First-principles data

compound  space group  case  functional  remark  result  experiment
NbRhAu  I4mm  neutral Rh-on-Au antisite, 27-atom cell, from the pure elements  AM05  doubtful: it includes the strain energy of another functional's geometry  E_f -0.1 eV  -
Ru3Pd2Ni3Ge8  Pm  neutral Ge-on-Ni antisite (site 2 of 3), 32-atom cell, from the pure elements  GGA-PBEsol  -  E_f 2.3 eV  -
AlCu4Zr  F-43m, #216  tin substituting for aluminum, 1 in 4  r²SCAN  -  near-Fermi-level density of states (DOS, window half-width ≈ 0.4 eV) 0.583 states/eV per atom  -
PdPt3S4  P42/m  I substituting for S, 1 in 16  HSE  doubtful: it includes the strain energy of another functional's geometry  substitution energy E_sub 2.4 eV  -
S2SeY4  R-3m, #166  chlorine substituting for sulfur, 1 in 8  GGA-PBEsol  -  near-Fermi-level density of states (DOS, window half-width ≈ 0.4 eV) 0.594 states/eV per atom  -
D022 NbPd3  -  silicon substituting for palladium (site 1 of 2), 3.7% Si  r²SCAN  -  length of lattice vector a 3.897 Å; length of lattice vector c 8.025 Å; avg. dopant–NN distance (12 neighbors) 2.783 Å; volume change per atom -0.218 %  -
Cu7Rh3  C2/m, #12  (110)-oriented surface, 14.1 Å film  HSE  -  work function φ 4.6 eV  -
Al4NiPt2  R-3m, #166  (10-10)-oriented surface, 3.6 Å film  r2SCAN+rVV10  -  surface formation energy 2.0 J m-2  -
cadmium diarsenide (CdAs2)  I4122, #98  magnesium substituting for cadmium, 1 in 8  HSE  -  calculated max. energy gap near EF 1.076 eV; calculated E_LUMO − E_HOMO 1.076 eV  undoped CdAs2 (tetragonal, I4122): band gap 1.0 eV
Fe2Pt3  Fdd2, #43  -  r²SCAN  -  net magnetization 1.6 μB/atom  -
BaCa6Se8Sr  Imm2, #44  -  PET-OMat-S (machine-learned potential)  -  isotropic shear modulus μ (Hill approximation) 28.74 GPa; polycrystalline Young's modulus (Hill) 70.66 GPa; largest normal-mode wavenumber at the simulation cell's Brillouin-zone center 206.7 cm^-1; excess enthalpy over a mechanical mixture of Imma BaCa3Se4 and Imma SrCa3Se4 4.271 meV/atom; Poisson's ratio νH in the Hill approximation 0.230; speed of sound (longitudinal, polycrystalline) 4.544 km s⁻¹  -
LaBrI2  P21/m  -  HSEsol+SOC  -  calculated smallest valence-to-conduction band gap at the same k-point 3.104 eV; directionally averaged hole effective mass (harmonic mean) 0.630 m₀  -
Co8Mg3Nb  P3m1, #156  neutral magnesium monovacancy (next to 12 Co and 4 Mg), 36-atom cell  GGA-PBEsol  -  near-Fermi-level density of states (DOS, window half-width ≈ 0.4 eV) 1.188 states/eV per atom; spin polarization ratio near the Fermi energy -40.57 %; largest atomic spin magnetic moment 1.379 μB  -
V2PtNi8  C2/m  (100) surface, 12.4 Å film  GGA-PBEsol  -  mean nearest-neighbour (NN) spacing 2.411 Å; distance between the top and bottom atomic planes of the slab 11.54 Å; closest atom–atom distance 2.319 Å  -
CoP2SrV  I-4m2, #119  (100)-oriented surface, 7.6 Å film  r²SCAN  -  net magnetization 0.4 μB/atom  -
beta-tellurium(VI) oxide  -  (10-10)-oriented surface, 4.3 Å film  HSE  doubtful: the cells may differ in a second way, such as a distortion that only some of them made, so their differences needn't come from the stated change  ionization energy 10.2 eV  -